HSE gives the Zn-vacancy pair (ZnAl–VN) in wurtzite AlN (P63mc, #186) (charge -1, spin 1/2, about Cs symmetry, nucleus: N with 4 Al at 1.87 to 1.91 Å, 4.84 Å from the atom with the most spin, mean of 2 alike) a smallest-magnitude principal value of the ¹⁴N hyperfine tensor of 15.9 MHz, a ¹⁴N principal hyperfine coupling constant (middle by magnitude) of 16.0 MHz, a principal ¹⁴N hyperfine coupling constant of largest magnitude of 20.8 MHz and a core polarisation term of the ¹⁴N isotropic HFCC of -1.20 MHz.
HSE predicts that Zn on B's site in BN (F-43m) (charge +1, spin 1, about C3v symmetry, nucleus: N with 4 B at 1.55 to 1.57 Å, 2.38 Å from the atom with the most spin, mean of 3 alike) has a smallest-magnitude principal value of the ¹⁴N hyperfine tensor of 0.15 MHz, a ¹⁴N principal hyperfine coupling constant (middle by magnitude) of 0.17 MHz, a principal ¹⁴N hyperfine coupling constant of largest magnitude of 3.98 MHz and a core polarisation term of the ¹⁴N isotropic HFCC of -1.27 MHz.